First-principles data

Q: What does RPBE give for the (0001) facet of Mn5Si3-type Zr5Si3 (space group P63/mcm, hexagonal)?
A: The RPBE adsorption energy of H is -1.31 eV.

Q: What does RPBE give for the (001) facet of InAsSe (space group Pnma, orthorhombic)?
A: The RPBE adsorption energy of H is 1.01 eV.